DFT results

crystal & symmetry & system & functional & direction-averaged lattice contribution to the thermal conductivity at room temperature [W/(m K)] & κL perpendicular to c at room temperature [W/(m K)] & lattice contribution to the c-axis thermal conductivity at room temperature [W/(m K)] & lattice thermal conductivity (κxx + κyy + κzz)/3 at room temperature with one isotope per element [W/(m K)] \\
\hline
ordered Mg₀.₅Zn₀.₅O & P3̄m1, no. 164 & external pressure of 5 GPa & PET-OMat-S+D3(BJ) (machine-learned potential) & 8.440 & 9.339 & 6.641 & 8.635 \\